According to DFT-PBEsol, orthorhombic Ti₂SrBaO₆ (Imm2) (under biaxial strain of +0.75% in the (001) plane) has a longest Ba–neighbour distance in the first coordination sphere of 2.846 angstrom and an ε_zz (z normal to the (001) plane) of -0.406 %.
According to DFT-r2SCAN, monoclinic TiHfSrBaO₆ (Cm) (uniaxially strained by +1% along [001]) has a longest Ba–neighbour distance in the first coordination sphere of 2.949 angstrom and a mean transverse strain ε_trans of -0.263 %.
According to DFT-PBE, perovskite ZrBaS₃ (Pnma) (under biaxial strain of -4.5% in the (010) plane) has a longest Ba–neighbour distance in the first coordination sphere of 3.624 angstrom and an ε_zz (z normal to the (010) plane) of 4.703 %.
According to DFT-PBEsol, orthorhombic CaBaSi₄ (C222₁) has a longest Ba–neighbour distance in the first coordination sphere of 4.024 angstrom.